- NbW3CN3 in P-6m2: PBEsol softest optical mode frequency at q = 0 (negative if unstable) 150.7 cm⁻¹, phonon-limited basal-plane resistivity at 300 K 20.94 μΩ·cm, ρ<sub>c</sub> (phonon-limited, 300 K) 15.91 μΩ·cm, electron-phonon coupling strength λ 0.496, conduction-electron mean free path at 300 K 7.114 nm
- TiSnPtS6 in P3m1, +1.8% shear strain between [1-100] and [11-20]: CAM-B3LYP (remark: doubtful: the k-points may have missed a band edge, or a crossing of bands) calculated electronic band gap 3.52 eV
- tetragonal NaLiSO<sub>4</sub> in #82: RPA@r²SCAN heat of formation -2.02 eV atom⁻¹
- tetragonal Zn<sub>3</sub>MnBa<sub>4</sub>Ge<sub>4</sub> in #121: PBEsol (remark: without LO-TO splitting) ω<sub>max</sub>(Γ) 196 cm⁻¹